Computed values

Si(100)-(2×1):Cl with one Cl per dimer atom, reaction Cl* + SiHCl3 → H* + SiCl4, 1.18 nm² surface unit cell; r2SCAN+rVV10; Si–Cl separation at the saddle point for the bond that forms: 2.30 Å; H–Si separation at the saddle point for the bond that forms: 1.66 Å; Cl–Si separation at the saddle point for the bond that breaks: 2.44 Å; Si–H separation at the saddle point for the bond that breaks: 1.71 Å; lower bound for the imaginary normal-mode frequency of the first-order saddle point: 169 cm⁻¹; ZPE correction to ETS (reference: separated reactants): -0.02 eV